Calculated properties

Crystal, Symmetry, Functional, Atomic volume [Å3/atom]
Ti5NiBi2, I4/mcm, LDA, 17
TaBe3, R-3m, r²SCAN, 10
Ti2SbTe2, P-3m1, r²SCAN+D4, 26
ScMn3FePt5, I41md, r²SCAN, 15